With DD-RSH-CAM, we obtain for Be2SnGeP4 [I-4, #82] (biaxially strained by -1.5% in the (001) plane, cell otherwise fixed) a calculated minimum vertical band gap of 1.773 eV. With rSCAN, we obtain for B1 GaN (+1% uniaxial deformation along [001]) a strain-induced change in total energy of 0.881 meV per atom and an axial stress under uniaxial loading (tensile positive) of 3.114 GPa. With PBEsol+SOC, we obtain for Ba3CoO6 [C2/m, #12] (at the lattice parameters of Ba3IrO6) a magnetic moment of 0.30 μB/atom. Calculations on MgScTiCSn [Pmmm, #47] with HSE03 (remark: without LO-TO splitting) yield a top zone-centre optical mode of 605 cm^-1. Calculations on InAl3P2As2 [Cm, #8] with GAM yield a heat of formation of 0.05 eV per atom. Calculations on VAu [P4/nmm, #129] (at 16 GPa) with BEEF-vdW yield a density of states within about 0.2 eV of the Fermi energy of 1.159 states/eV per atom, an average electron speed at the Fermi level of 2.554 10⁵ m/s, a degree of spin polarisation around EF of 5.09 % and a largest on-site spin moment of 0.255 μ_B. Calculations on Mg2Zn5STe6 [R3m, #160] with LDA yield a heat of formation of -0.46 eV per atom. With PBE0, we obtain for TiSiO4 [P2/c, #13] a calculated minimum vertical band gap of 5.015 eV.